First-principles data

Q: What does r2SCAN+U give for FeCrO4 (iron(II) chromate) (No. 65)?
A: The ρ_calc is 4.86 g/cm3, the decomposition energy ΔEd (compound minus competing phases) is 115 meV atom⁻¹ and the DOS at EF is 0.07 per eV per atom.

Q: What does r2SCAN+rVV10 give for Mg8O7F2 (No. 2)?
A: The ρ_calc is 3.39 g/cm3 and the atomisation energy per atom is 5.21 eV per atom.

Task: estimate the DFT (PBE) result for Zr6SiBi2 (No. 189).
Answer: ρ_calc 8.09 g/cm3, decomposition energy ΔEd (compound minus competing phases) -45 meV atom⁻¹, atomisation energy per atom 5.73 eV per atom and DOS at EF 0.45 per eV per atom

Task: estimate the r2SCAN+rVV10 result for Th3Bi4 (I-43d).
Answer: ρ_calc 11.45 g/cm3, decomposition energy ΔEd (compound minus competing phases) -98 meV atom⁻¹ and atomisation energy per atom 4.99 eV per atom

Q: What does r2SCAN meta-GGA give for YPt2Si (No. 63)?
A: The ρ_calc is 11.38 g/cm3, the decomposition energy ΔEd (compound minus competing phases) is 27 meV atom⁻¹, the atomisation energy per atom is 6.25 eV per atom and the DOS at EF is 0.64 per eV per atom.

Task: estimate the r2SCAN meta-GGA result for MnPt(CN)3 (No. 12).
Answer: ρ_calc 4.46 g/cm3, atomisation energy per atom 5.70 eV per atom and DOS at EF 0.037 per eV per atom

Q: What does r2SCAN+rVV10 give for B2 thallium chloride?
A: The ρ_calc is 7.29 g/cm3 and the atomisation energy per atom is 3.05 eV per atom.
As measured, it has a density of 7.018 g/cm³ (CsCl type, 298 K, X-ray density) and a cohesive energy of 121.7 kcal/mol.

Q: What does rev-vdW-DF2 give for rorisite (CaClF) (P4/nmm)?
A: The ρ_calc is 3.08 g/cm3 and the decomposition energy ΔEd (compound minus competing phases) is -34 meV atom⁻¹.

Q: What does r2SCAN meta-GGA give for Ba2BiNbO6 (No. 225)?
A: The ρ_calc is 7.01 g/cm3, the decomposition energy ΔEd (compound minus competing phases) is 38 meV atom⁻¹ and the atomisation energy per atom is 5.66 eV per atom.

Q: What does r2SCAN+U give for BaMnTc2O6 (No. 26)?
A: The ρ_calc is 6.63 g/cm3 and the decomposition energy ΔEd (compound minus competing phases) is 110 meV atom⁻¹.

Q: What does r2SCAN meta-GGA give for MnAuZn (No. 62)?
A: The ρ_calc is 11.30 g/cm3, the atomisation energy per atom is 2.95 eV per atom and the DOS at EF is 0.311 per eV per atom.

Task: estimate the r2SCAN+D3 result for Bi2RhS4Br (No. 12).
Answer: ρ_calc 6.35 g/cm3 and decomposition energy ΔEd (compound minus competing phases) 48 meV atom⁻¹

Q: What does DFT (PBE) give for Tb4Nb2O11 (No. 3)?
A: The ρ_calc is 7.13 g/cm3 and the decomposition energy ΔEd (compound minus competing phases) is 100 meV atom⁻¹.

Q: What does r2SCAN+U give for MgV(BO3)2 (No. 148)?
A: The ρ_calc is 3.59 g/cm3 and the decomposition energy ΔEd (compound minus competing phases) is 27 meV atom⁻¹.

Task: estimate the r2SCAN+rVV10 result for BaMn(BO3)2 (R-3).
Answer: ρ_calc 4.44 g/cm3, decomposition energy ΔEd (compound minus competing phases) 45 meV atom⁻¹ and atomisation energy per atom 6.20 eV per atom

Task: estimate the r2SCAN+rVV10 result for Cs2NaCrCl6 (No. 225).
Answer: ρ_calc 3.46 g/cm3, decomposition energy ΔEd (compound minus competing phases) -16 meV atom⁻¹ and atomisation energy per atom 3.52 eV per atom